Formula & Symmetry & Case & Theory & Remark & Result \\
\hline
Ba2IrCu & R3m & - & HSE03+SOC & doubtful & avg. Fermi velocity vF 2.393 10⁵ m/s \\
ZnGe & Cm & - & DFT-PBEsol & doubtful & avg. Fermi velocity vF 6.539 10⁵ m/s \\
ordered AlGe0.5Si0.5 & Cm & - & rSCAN & doubtful & avg. Fermi velocity vF 9.207 10⁵ m/s \\
beta-ZrSi & Cmcm & +3% isotropic strain within the (010) plane & HISS & doubtful & avg. Fermi velocity vF 4.635 10⁵ m/s \\
HfSi & Cmcm & - & r²SCAN-L & doubtful & avg. Fermi velocity vF 5.145 10⁵ m/s \\
NiAl3 & Pmmm & - & WC & doubtful & avg. Fermi velocity vF 7.107 10⁵ m/s \\
ScPdIn2 & P4/mmm & - & r²SCAN+SOC & - & avg. Fermi velocity vF 4.154 10⁵ m/s \\
Mg2In & I4/mmm & - & DFT-r2SCAN & - & avg. Fermi velocity vF 11.97 10⁵ m/s; Drude ħω_p (rms average over x, y and z) 8.681 eV; Drude ħω_p (ab-plane component) 8.951 eV; c-axis unscreened plasma energy 8.113 eV; ρ0λ averaged over transport directions 8.985 10⁻¹⁶ Ω m²; product of resistivity and electron mean free path in the ab plane 8.609 10⁻¹⁶ Ω m² \\
YAu2In & Fm-3m & constrained to the ZrAu2In lattice & PBEsol+SOC & doubtful & avg. Fermi velocity vF 8.267 10⁵ m/s \\
ordered TaSi0.5Ge0.5 & Amm2 & - & DFT-r2SCAN & doubtful & avg. Fermi velocity vF 5.270 10⁵ m/s \\
PtCdAgZn & P4mm & constrained to the PtAuAgZn lattice & WC & doubtful & avg. Fermi velocity vF 8.301 10⁵ m/s \\
SrZn2In & F-43m & - & HISS & doubtful & avg. Fermi velocity vF 10.46 10⁵ m/s \\
SnTe & P42/mmc & constrained to the PtTe lattice & DFT-r2SCAN & - & avg. Fermi velocity vF 7.621 10⁵ m/s; Drude ħω_p (rms average over x, y and z) 5.578 eV; Drude ħω_p (ab-plane component) 5.381 eV; c-axis unscreened plasma energy 5.952 eV; ρ0λ averaged over transport directions 13.82 10⁻¹⁶ Ω m²; product of resistivity and electron mean free path in the ab plane 14.88 10⁻¹⁶ Ω m² \\
L12 PtPd3 & Pm-3m & - & DFT-HSE06 & doubtful & avg. Fermi velocity vF 3.056 10⁵ m/s \\
Ti3Sn & Pm-3m & [111] axis strained uniaxially by +0.5% & HSEsol & doubtful & avg. Fermi velocity vF 2.204 10⁵ m/s \\
InMg & P4/mmm & - & DFT-HSE06 & doubtful & avg. Fermi velocity vF 14.57 10⁵ m/s \\